Computed values

At the DFT (PBEsol) level, Si_Bi in LaYBi2 (space group R-3m) (1 in 14) shows an electronic density of states near the Fermi level (within about 0.4 eV) of 0.296 states/eV per atom.
According to SOGGA, Ga_Sn (site 2 of 2) in TiPd12Sn3 (space group P4/mmm) (1 in 6) has an electronic density of states near the Fermi level (within about 0.4 eV) of 0.409 states/eV per atom.
According to HSE06 hybrid DFT, YRh2GaSi (space group P4/nmm) has an electronic density of states near the Fermi level (within about 0.4 eV) of 0.455 states/eV per atom.
According to optB88-vdW, neutral V_Mg (11-fold site) in Mg4Au2Sn (space group R-3m) (28-atom cell) has an electronic density of states near the Fermi level (within about 0.4 eV) of 0.346 states/eV per atom.